| compound | case | theory | remark | nearest surface Si distance from adsorbate Cl [Å] | longest W-Cl bond length in the adsorbate [Å] |
|---|---|---|---|---|---|
| WCl6(ads) on Si-terminated t-WSi2(112) (H precoverage = 7.2 nm⁻²) | 1.24 nm² cell | rev-vdW-DF2 | the layer rearranges into a higher form than its reference, and a lower one may exist; a ligand has nearly left the adsorbed molecule | 2.16 | 2.77 |